Calculated properties

formula  system  theory  remark  ΔE_pen of the molecule through the layer, relative to the free gas-phase molecule [eV]
Mo((CH3)3CN)2(N(CH3)2)2 adsorbed on Mo(110) precovered with 3.4 N(CH3)2 per nm²  1.75 nm² cell  rev-vdW-DF2  a rough estimate, and no saddle  0.31
Ir(acac)(CO)2 adsorbed on Ir(111) precovered with 2.5 acac per nm²  1.61 nm² cell, acac: acetylacetonate  RPBE//rev-vdW-DF2  a rough estimate, and no saddle; the path's top lies elsewhere  4.06